Crystal; System; Functional; Remark; Net s spin on the atom (in its PAW sphere) [electrons]; Net p spin on the atom (in its PAW sphere) [electrons]
a-InGaZnO4 obtained at a quenching rate of 3 K ps⁻¹; "O atom (neighbours Zn at 1.90 Å (which has 4 O), Zn at 1.91 Å (4 O), In at 2.09 Å (4 O); 2.4 Å from the defect) at an O vacancy with one H 4.1 Å away (charge 0; as H on metal; the missing O was bonded to 1 In, 1 Ga and 1 Zn; the metals nearest to the vacant site are In at 2.2 Å, Zn at 2.3 Å, In at 2.5 Å, Zn at 2.5 Å and Zn at 3.2 Å)"; DFT-r2SCAN; "a learned potential made the glass; the structure isn't a minimum in HSE06; it may ionize in a larger cell; this form is never the stable one in HSE06"; 0.005; 0.032